Computed values

Compound, Space group, Case, Method, Remark, Result
Zr2PtAu3, P4mm, "Mo substituting for Zr (next to 6 Au and 4 Pt), 1 in 8", r²SCAN, -, unit-cell edge length a 3.537 Å; lattice constant c 8.694 Å; average bond length at the dopant site (10 nearest neighbors) 2.856 Å; volumetric strain based on volume per atom -1.311 %
(110)-oriented Pb3 S2 Se2 Sn1 surface, P4/mmm, d_slab = 14.9 Å, rSCAN, -, VBM depth below vacuum 4.15 eV
(010)-oriented Sb1 Zr1 surface, Cmcm, d_slab = 15.6 Å, HISS, -, work function 4.70 eV
CuC4N2H4Cl2, -, "neutral carbon antisite on the nitrogen site (C_N) in a sheet, supercell size: 26 atoms", HSE06, -, electron affinity (EA) 4.47 eV
Cu1 Rh2 Zr1, P4/mmm, "substitutional platinum on the copper site (Pt_Cu), on 1 of 8 sublattice sites", HSE06, -, energy of substitution -0.66 eV
CuInTe2, I-42d, "Mn substituting for Cu, 1 in 10", LDA, doubtful: it includes the strain energy of another functional's geometry, energy of substitution 1.25 eV
ordered Cd0.5Hg0.5Te, P3m1, "substitutional sulfur on the tellurium site (S_Te) (site 4 of 6), on 1 of 24 sublattice sites", r²SCAN, -, theoretical electronic gap between occupied and empty levels 0.128 eV
Ba2 Ga1 Mg4 Sn3, C222, -, PBEsol, -, density of states within about 0.4 eV of the Fermi energy 0.356 states/eV per atom
CuC4N3, Ima2, -, r²SCAN+D3(BJ), doubtful: it relaxed to a cell whose proportions differ from the given one's by over 8%, hole effective mass (harmonic mean over directions) 1.441 m_e
TiNiCuAl, Imm2, -, BEEF-vdW, -, density of states within about 0.4 eV of the Fermi energy 0.543 states/eV per atom
(110)-oriented Ni1 Ru4 Zr5 surface, P4/mmm, d_slab = 9.1 Å, PBEsol, -, density of states within about 0.2 eV of the Fermi energy 0.789 states/eV per atom
(110)-oriented L10 CoNi surface, -, d_slab = 8.6 Å, TM, -, work function 4.78 eV
(100)-oriented F1 O1 Pu1 surface, P4/nmm, d_slab = 5.9 Å, HISS, -, net spin moment 1.67 μB/atom
ScAg4, I4/m, "(110) surface, 9.2 Å film", MVS, -, work function 4.05 eV
Ge1 O4 Sr2, P21/c, -, DD-r²SCANH, -, theoretical largest gap near EF 7.203 eV; theoretical electronic gap between occupied and empty levels 7.203 eV
wolframite-type ZnWO4, -, "substitutional ruthenium on the zinc site (Ru_Zn), on 1 of 4 sublattice sites", r²SCAN0, -, theoretical electronic gap between occupied and empty levels 2.973 eV
Ga3 N2 P1, R3, "substitutional germanium on the gallium site (Ge_Ga) (next to 3 N and 1 P), on 1 of 12 sublattice sites", r²SCAN, -, unit-cell edge length a 5.953 Å; lattice constant c 16.69 Å; average bond length at the dopant site (4 nearest neighbors) 2.199 Å; volumetric strain based on volume per atom 0.970 %
In3 Rh1 Sn2 Sr3, P31m, -, r²SCAN, "doubtful: the average over energy may be far from the value at the Fermi level itself, and can even change the other way", density of states within about 0.4 eV of the Fermi energy 0.501 states/eV per atom
ordered GaTe0.5S0.5, -, "neutral missing sulfur atom (v_S) in a sheet, supercell size: 32 atoms", LDA, -, VBM depth below vacuum 5.39 eV
ordered Cs0.25Rb0.75CO, Amm2, -, r²SCAN, doubtful, hole effective mass (harmonic mean over directions) 2.904 m_e
Cu2 Fe1 O9 Sr3, P-3, "neutral missing strontium atom (v_Sr) (site 1 of 2), supercell size: 45 atoms", PBEsol, -, density of states within about 0.4 eV of the Fermi energy 0.637 states/eV per atom; DOS spin polarization near EF -22.38 %; net μ_spin per cell 13.47 μ_B; maximum local spin moment 2.266 μ_B
(001)-oriented Mn1 Pd6 V2 surface, C2/m, d_slab = 7.7 Å, SevenNet-l3i5 (machine-learned potential), -, surface energy σ 1.38 J/m^2
NaPd3Si2, Imm2, "neutral Si vacancy (site 2 of 2), 36-atom cell", r²SCAN, -, density of states within about 0.4 eV of the Fermi energy 0.270 states/eV per atom
Cd3PbS4, Pm-3m, -, HSE06, -, theoretical band gap Eg 0.00 eV